Simulation summary

crystal & system & functional & remark & result \\
\hline
hydroxylated monoclinic ZrO$_{2}$ (-111) facet with 4.5 μ-OH groups per nm² & C atom (bonded to H, O and C, and to O of the surface) of intact adsorbed butanal, surface concentration Γ = 0.75 nm⁻² & r2SCAN on r2SCAN+rVV10 geometries & a bond of the surface opens & C Bader charge (ground state) 1.05 e; Bader charge on C in the core-hole state, including the charge of the hole -0.04 e; ΔN$_{Bader}$ of the adsorbate (core-hole state minus ground state, overestimates charge transfer) 0.57 \\
amorphous In-Ga-O with In:Ga = 1:2 & O atom (bonded to 1 In and 2 Ga; 3.96 Å from the defect) at an O vacancy (charge +2; the missing O was bonded to 3 Ga; nearest metals Ga at 2.2 Å, Ga at 2.6 Å, Ga at 2.6 Å, Ga at 3.1 Å and Ga at 3.2 Å) & HSE06 on r2SCAN geometries & such values missed their lab check; a learned potential made the glass; includes a lasting rearrangement of the glass & nuclear quadrupole coupling constant C_Q of ¹⁷O 5.14 MHz \\